Calculated properties

When CO2 (space group P42/mnm) (at 0.5 GPa) is calculated with LDA, the CBM effective mass is 1.07 m_0.